1. ordered Mg0.5Cd0.5SiAs2(101) surface [#82], terminated by half a plane of As, with Cd beneath, from the bulk band edges: HSE06 E_vac − E_VBM 5.11 eV
2. LiYSiO4(001) surface [#14], O-terminated, with O and Li beneath, from the bulk band edges: r2SCAN E_vac − E_VBM 7.87 eV